Computed values

According to r2SCANh, YSc5AlN7 in R3m (-2% uniaxial strain along [1-100]) has a cell volume per atom of 11 Å³/atom. According to LDA, SnPbS₄ in P2₁/c, no. 14 (remark: doubtful: it includes the strain energy of another functional's geometry) has a ΔH_mix relative to PbS₂ (Pa3̄) and SnS₂ (Pa3̄) of -1.302 meV per atom. According to PBEsol+DMFT, YRhCoP₂ in I4̄m2, no. 119 (in the CaRhCoP₂ lattice) has a largest lasting magnetic moment of any d shell in the paramagnetic regime of 0.550 μ_B, a largest instantaneous d-shell magnetic moment of 1.448 μ_B and a m*/m_band of 1.718. According to MACE-MPA-0 (machine-learned potential), TaMoIrPt in Pmmm, no. 47 has a min. optical phonon freq. at Γ (imag. as negative) of 75.88 cm⁻¹. According to r2SCAN+SOC, Hf₂RuPd in Fm3̄m, no. 225 has a density of states N(E) averaged over approximately E_F ± 0.2 eV of 0.678 states/eV per atom and an average v_F of 5.013 10⁵ m/s. According to r²SCAN, Sr₃Y₂O₆ in I4/mmm, no. 139 (remark: without LO-TO splitting) has a highest-frequency Γ mode without LO–TO splitting of 623 cm⁻¹. According to Hartree-Fock, Na2CdSnBr6 in R3 has a calculated minimum direct band gap of 9.143 eV. According to M06-SX, CaLaSe2 in P4/mmm has a calculated band gap of 0.0 eV. At the r2SCAN+rVV10 level, ordered MoOI₃.₅Br₀.₅ in P1, no. 1 shows a cell volume per atom of 30 Å³/atom. At the HSEsol level, AlNiPt₂ in P4/mmm, no. 123 shows a cell volume per atom of 13 Å³/atom. At the r²SCAN level, LiZrPdAl in F4̄3m, no. 216 shows an E_f of -0.7 eV/atom. According to HSE, Ba2Ga4TeSe7 in Pm has a mean interatomic distance between tellurium and its 2 nearest neighbouring atoms of 2.612 Å and a mean interatomic distance between selenium and its 2 nearest neighbouring atoms of 2.430 Å.